First-principles data

| Formula | Space group | Case | Method | Remark | Result |
|---|---|---|---|---|---|
| H-transfer step from adsorbed CH3CC to the Cu(111) surface, CH3CC* → CH2CC* + H* | - | - | RPBE//rev-vdW-DF2 | not checked against measurements | reaction energy for separately adsorbed reactants and products 0.97 eV |
| Si (elemental silicon) | - | interstitial Os atom, charge +1, spin 1/2, about D2d symmetry, nucleus: Si with 4 Si at 2.35 to 2.36 Å, 4.5 Å from the atom with the most spin, mean of 8 alike | PBEsol on HSE06 geometries | sensitive to the k-mesh | spin density integrated over the atom's Voronoi cell 0.005 electrons |
| gaseous bis(cyclopentadienyl)iron (FeCp2) | - | Fe atom (bonded to 10 C), isolated molecule | HSE06 ΔSCF on r2SCAN+rVV10 geometries | less sure for a transition metal in a compound | ΔBE(Fe 2p3/2) vs. gas-phase Fe(CO)5 (reference Fe bonded to 5 C) -2.56 eV |
| glassy HfO2 | - | reaction Hf-O + H2 → Hf-H + H-O of one molecule with one Hf-O bond, one site chosen for a low-lying TS, d(Hf–O) = 1.92 Å, ∠Hf–O–Hf = 113°, 7 O on the attacked Hf, 2 Hf on the leaving O | rev-vdW-DF2 on r2SCAN+rVV10 geometries | barely checked against measurements; a learned potential made the glass; other bonds change too; probably about 0.2 eV too low, to judge by coupled cluster on molecules; the search is unsure in glasses with a metal; the attacked bond doesn't fully break; a higher saddle may lie on the way | saddle-point energy (isolated molecule + pristine glass taken as zero) 0.70 eV; ΔE‡ relative to the molecule's lowest minimum beside the bond 0.67 eV |
| a-InGaZnO4 obtained at a quenching rate of 270 K ps⁻¹ | - | Zn atom (bonded to 4 O; 3.60 Å from the defect) at interstitial H (charge -1; as a hydroxyl; nearest metals In at 2.5 Å, In at 2.5 Å, In at 2.8 Å, Zn at 2.8 Å and In at 3.0 Å) | r2SCAN | such values missed their lab check; a learned potential made the glass; metals trap two of the electrons, and in HSE06 such forms are almost never as stable as charge +1 | ⁶⁷Zn quadrupole coupling C_Q (eQV_zz/h) 21.4 MHz; electric field gradient asymmetry parameter 0.38 |
| amorphous Si3N4 with surface densities of 4.3 NH2 and 4.3 NH per nm² | - | reaction N-H* + Ru(EtCp)2 → N-Ru(EtCp)* + EtCpH (Ru(EtCp)2 = bis(ethylcyclopentadienyl)ruthenium) at a full inhibitor layer of HCOOH (bound by HCOOH + NH2* → CHO2* + NH3; 4.3 per nm²), less one molecule per cell,, 1.16 nm² of surface per supercell | ωB97M-V//r2SCAN+rVV10 | not checked against measurements; its edge-sharing tetrahedra may be unusually reactive; one patch of a glass that a learned potential made; the slab has a lower form | final-state energy with products adsorbed, relative to reactants at infinite separation 0.97 eV |
| gaseous P(CH3)3 | - | N2 bath gas at 100 Pa, reactant at 10 Pa | unimolecular rate theory on PBE0-D3(BJ) | the same calculation in ωB97M-V missed its lab check on main-group rates | log10 of an upper bound on the summed rates of all one-step unimolecular decomposition channels in s⁻¹ at 100 °C -23.0; log10 of an upper bound on the summed rates of all one-step unimolecular decomposition channels in s⁻¹ at 200 °C -14.1; log10 of an upper bound on the summed rates of all one-step unimolecular decomposition channels in s⁻¹ at 300 °C -8.4; log10 of an upper bound on the summed rates of all one-step unimolecular decomposition channels in s⁻¹ at 400 °C -4.3; lower-limit temperature for total one-step unimolecular decomposition at 0.01 s⁻¹ 475 °C |
| B segregated at the Σ9 (221)[1-10] symmetric tilt grain boundary in fcc Rh | - | Γ = 1/0.87 atoms/nm² | RPBE | only its sign in r2SCAN was checked against measurements | solute-induced change in the work of separation per solute atom in the Rice-Wang model, solute staying where cleavage leaves it (negative = embrittling) 0.48 eV |
| bilayer WSSe with the Se–Se interface (S–W–Se/Se–W–S) and AbA BcB stacking | - | stacking order: bottom → top, anions: uppercase | rev-vdW-DF2 | not checked against measurements | dipole potential step (upper vacuum relative to lower vacuum) -39.1 mV; interlayer shear mode (SM) frequency for rigid layers 15.2 1/cm; rigid-layer LBM frequency 26.6 1/cm; energy splitting of the two highest occupied bands at K 50 meV; atom-averaged electrostatic potential of the upper layer minus that of the lower layer -37.2 mV |
| tetragonal BaTiO3 | P4mm | interstitial N | r2SCAN with HSE06 band edges | the perfect host is probably unstable at 0 K; a lower state may be missing; a further charge may be stable | highest stable charge q 3 e; lowest stable charge state -1 e |
| gas-phase reaction Hf(CH3)2Cp2 → Hf(cyclo[CCHCHCHCH])(CH3)Cp + CH4 | - | - | transition-state theory on PBE0-D3(BJ) with Lindemann falloff | the same calculation in ωB97M-V missed its lab check on main-group rates | log10 k(T, p) in s⁻¹ for T = 300 °C, p = 100 Pa, bath gas N2 -8.1 |
| aqueous conversion of [Cd(H3SiO4)(H2O)5]⁺ (octahedral, singlet, ligand bound by 1 O, protonated at O ×3) to [Cd(H3SiO4)(H2O)6]⁺ (pentagonal bipyramidal, singlet, ligand bound by 1 O, protonated at O ×3) | - | balanced by liquid water; ligand, in any protonation state: silicate | r2SCAN-D4/SMD//B3LYP-D4 with no outer waters | not checked against measurements | change in standard Gibbs free energy at 25 °C 13.8 kJ/mol |
| hexagonal SrHg2 | P6/mmm, No. 191 | r2SCAN lattice parameters and atomic positions | r2SCAN with spin–orbit coupling + Boltzmann transport with a constant mean free path | the same calculation in r2SCAN missed its lab check; the lattice has imaginary phonons at 295 K in one or more functionals | n_H(295 K) from the magnitude of the mean Hall coefficient 2.07 ×10²² cm⁻³; ratio of Hall mobility to mean free path (in nm) at 295 K 1.67 cm² V⁻¹ s⁻¹ |
| bare anatase TiO2(101) | - | surface Ti atom (bonded to 5 O, and to F of the adsorbate; 0.7 Å below the adsorbate-free surface's top heavy atom; one of 2 alike) beside reacted MoF6 (split into F5Mo (on O and Ti) and F (on Ti)), coverage 0.86 per nm² | HSE06 ΔSCF on r2SCAN+rVV10 geometries | its lab check passed, but had no case like this; other products may be lower; less sure for a transition metal in a compound | Ti 2p3/2 binding energy shift relative to the substrate peak -0.07 eV |
| bare TiN(100) following chlorine adsorption, 11.2 × 10¹⁴ cm⁻² Cl added | - | periodic surface cell, 0.71 nm² in area | r2SCAN+rVV10 | a rebuilt layer, which a real surface needn't reach | average Bader charge before modification on lifted surface Ti bonded to 5 added Cl 1.84 e; Bader charge after modification (mean), lifted surface Ti bonded to 5 added Cl 2.00 e |
| clean TiN(100) versus NH2/NH-terminated amorphous Si3N4 (4.3 and 4.3 nm⁻², respectively) | - | initial uptake of (benzene)(1,3-cyclohexadiene)ruthenium after the inhibitor acetic acid (100 Pa; a layer with a one-molecule gap in each cell wherever it stays), at 10 Pa precursor | transition-state theory on optB88-vdW//r2SCAN+rVV10 (no better than guessing on published processes) | r2SCAN+rVV10 missed its lab check on sticking probabilities; first steps on ideal surfaces, not a film's selectivity; one patch of a glass that a learned potential made; the limits are for a further step that takes 1 s or no time; the slab has a lower form; this approach missed its lab check on selectivity; uptake on Si3N4 may be too low; uptake on TiN(100) is rough | log₁₀ of uptake rate on TiN(100) over Si3N4 (lower limit, 150 °C) 10.3; log₁₀ of uptake rate on TiN(100) over Si3N4 (lower limit, 250 °C) 6.0; log₁₀ of uptake rate on TiN(100) over Si3N4 (lower limit, 350 °C) 3.2; upper limit of the common logarithm of the ratio of the uptake rate on the (100) surface of TiN to that on Si3N4 at 150 °C 20.7; upper limit of the common logarithm of the ratio of the uptake rate on the (100) surface of TiN to that on Si3N4 at 250 °C 19.7; upper limit of the common logarithm of the ratio of the uptake rate on the (100) surface of TiN to that on Si3N4 at 350 °C 17.8 |
| reaction Rh(CH2CHCH2)3(g) + 5/2 SiH2Cl2(g) → RhSi(s) + 3 CH3CHCH2(g) + 3/2 SiCl2(g) + 2 HCl(g) | - | - | CCSD(T) with measured sublimation enthalpies and rev-vdW-DF2's formation energy of the solid | - | ΔH(298 K) of reaction 0.06 eV |
| single gas-phase pair of neutral Ne and Ag atoms | - | lowest state found, referenced to the free atoms | scalar-relativistic r2SCAN | not checked against measurements | energy relative to the separated atoms at R = 0.5 Å 932.0 eV; energy relative to the separated atoms at R = 0.6 Å 520.6 eV; energy relative to the separated atoms at R = 0.7 Å 308.1 eV; energy relative to the separated atoms at R = 0.8 Å 190.7 eV; energy relative to the separated atoms at R = 0.9 Å 121.5 eV; energy relative to the separated atoms at R = 1 Å 78.64 eV |
| a-In–Ga–Zn–O with cation ratio In:Ga:Zn = 2:2:1 | - | In atom (bonded to 6 O at 2.10 to 2.29 Å), quenched sample no. 3, free of defects | HSE06 on r2SCAN geometries | such values missed their lab check, which had only other elements; a learned potential made the glass; the sign means little, as η is near 1 | ¹¹⁵In NQCC (C_Q) 155 MHz |
| gas-phase reaction Ir(Me-amd)(C2H4)2 → Ir(Me-amd)(C2H4) + C2H4 | - | Me-amd: N,N'-dimethylacetamidinato | a collision-limit estimate on ωB97M(2)//PBE0-D3(BJ) | not checked against measurements | maximum possible log10 k∞ at 200 °C, k∞ in s⁻¹ -5.3; maximum possible log10 k∞ at 300 °C, k∞ in s⁻¹ -1.0; maximum possible log10 k∞ at 400 °C, k∞ in s⁻¹ 1.9 |
| amorphous In-Zn oxide (In:Zn = 1:5) | - | H atom (neighbours Zn at 1.67 Å (which has 3 O), Zn at 1.68 Å (3 O); nearest O at 2.27 and 2.49 Å) at interstitial H (charge 0; as H on metal; nearest metals Zn at 1.7 Å, Zn at 1.7 Å, In at 2.8 Å, Zn at 3.0 Å and In at 3.0 Å) | HSE06 on r2SCAN geometries | a learned potential made the glass; the structure isn't a minimum in HSE06; this form is never the stable one in HSE06 | spin-up minus spin-down s-electron count in the atomic PAW sphere 0.108 electrons |
| clean (110) surface of InAs | - | reaction Mg (adatom) + In (top layer) → Mg (top layer) + In (adatom) (an adatom's exchange into the top layer), slab model with a 1.57 nm² lateral cell | RPBE//r2SCAN+rVV10 | not checked against measurements | activation barrier 0.88 eV; backward reaction barrier 1.39 eV |
| Ga-doped anatase TiO2 with 2 Ga substituting for Ti and 1 oxygen vacancy per 12 formula units | - | minimum-energy configuration among those examined, at zero applied stress | r2SCAN+rVV10 | this method missed its lab check; these methods wrongly put other TiO2 phases below rutile | relative phase energy E − E(rutile) -10.4 meV per formula unit |
| parallel-aligned MoSe2 bilayer with the top layer shifted halfway from AbA BcB to AbA CaC stacking | - | under a normal load of 0.5 GPa, stacking sequence read from the bottom, uppercase = anion | LDA | not checked against measurements | GSFE (enthalpy) w.r.t. AbA BcB stacking 24.53 meV per unit cell; vdW gap d_vdW (atomic plane to atomic plane) 3.121 Å |